DFT results

Task: estimate the r²SCAN+U result for V5F12 (C2).
Answer: net magnetic moment 0.41 μB/atom

Task: estimate the r²SCAN, from the Fermi surface result for monoclinic molybdenum(IV) oxide (P21/c, No. 14).
Answer: mean plasma frequency 2.45 eV